Simulation summary

When the (110) surface plane of AuIrHf4 in P4/mmm, #123 (9.1 Å thick layer) is calculated with r²SCAN, the workfunction is 3.96 eV.

We ran GGA-PBEsol on antimony at the selenium position (3-fold site) in Bi2Se3O10 in C2/c, #15 (site fraction 1/6) and found that its ΔE_sub is -0.19 eV.